optPBE-vdW run on Fe2 Ir1 Rh1 Ti4 (P4/mmm, tetragonal), periodic 1/1 multilayer finished: D(E) averaged from about 0.4 eV below to about 0.4 eV above EF = 0.851 states/eV per atom, spin polarization near the Fermi level = 30.62 %, maximum atom-resolved spin moment = 1.236 μ_B, magnetocrystalline anisotropy energy (MAE, easy axis positive) = -0.002 meV/atom, Ku = -0.026 MJ/m³, orbital moment m_orb of the most strongly magnetic element = 0.012 μ_B
r2SCAN run on Pb2CdS3 (Immm) finished: calculated energy gap = 0.90 eV
BEEF-vdW run on U2SbAsSe2 (P21/m), 2 + 2 superlattice (remark: doubtful: it includes the strain energy of another functional's geometry) finished: formation energy = -0.93 eV per atom
PET-OMAD-S (machine-learned potential) run on C1 Hf1 Ti1 (R3m, rhombohedral), periodic 1/1 multilayer finished: isotropic shear modulus μ (Hill approximation) = 67.37 GPa, VRH Young's modulus = 172.7 GPa, maximum zone-centre phonon frequency ω_max of the modelled cell = 683.2 cm-1, Poisson's ratio (Voigt–Reuss–Hill average) = 0.282, vL (polycrystal) = 4.960 km s⁻¹, S-wave velocity of the polycrystalline material = 2.734 km s⁻¹
PET-OMAD-S+D3(BJ) (machine-learned potential) run on InBiTeSe (R3m), 1 + 1 superlattice finished: Debye temperature derived from elastic moduli = 161.0 K
HSE06 run on Ba1 Ca4 Se1 Sr1 Te5 (Cm, monoclinic), periodic 1/1 multilayer finished: calculated energy gap = 2.32 eV
HSE06 run on K1 Na1 Se4 Yb2 (P3̄m1, trigonal), periodic 2/2 multilayer finished: ρ_calc = 5.657 g/cm3, average nearest-neighbor distance = 2.911 angstrom, lattice constant a = 4.077 angstrom, unit cell dimension c = 29.53 angstrom, average distance between Na and its 6 nearest neighbours = 3.072 angstrom, average distance between K and its 6 nearest neighbours = 3.289 angstrom
PET-MAD-S 1.6 (machine-learned potential) run on Cd1 K2 Pb1 Rb2 Sn1 Zn1 (Cm, monoclinic), periodic 1/1 multilayer finished: formation energy = -0.25 eV per atom
r2SCAN run on Ba1 Ni2 S6 Sr1 (P3̄m1, trigonal), periodic 2/2 multilayer finished: volume = 21.0 Å3/atom
r2SCAN run on Ag1 Au1 Pd4 Sn2 (P4/nmm, tetragonal), periodic 2/2 multilayer finished: volume = 16.8 Å3/atom
PET-OMat-S (machine-learned potential) run on Ni2 Sn3 (P3̄m1, trigonal) finished: formation energy = -0.06 eV per atom
MS1 run on Ir1 Rh1 Ti1 (P2/m, monoclinic), periodic 1/1 multilayer finished: D(E) averaged from about 0.4 eV below to about 0.4 eV above EF = 0.623 states/eV per atom